DFT results

rock-salt LaO in Fm-3m, (311) surface by r²SCAN+rVV10 -> surface energy σ 1.28 J/m2
Ti2AlB6 in P6/mmm, (11-21) surface, slab: large by the study of adsorption in BEEF-vdW (on RPBE's structures) -> BEEF-vdW error estimate for E_ads(Cl) 0.12 eV, BEEF-vdW ensemble standard deviation of the OH adsorption energy 0.18 eV, BEEF-vdW error estimate for the adsorption energy of Cl relative to that of OH 0.10 eV